When an In atom (bonded to 6 O at 2.12 to 2.29 Å) in amorphous oxide of In and Zn in the atomic ratio 5:1 (no defects, quench #4) is calculated with LAK on r²SCAN geometries (remark: such values missed their lab check, which had only other elements; a learned potential made the glass), the quadrupole coupling C_Q of ¹¹⁵In is 167 MHz. We ran binary-encounter-Bethe (BEB) theory on G0W0 levels//ωB97X-D3(BJ) on gaseous Ga(OAc) (name: (acetato)gallium) (remark: not checked against measurements) and found that its electron energy at the peak of the ionization cross section is 84 eV.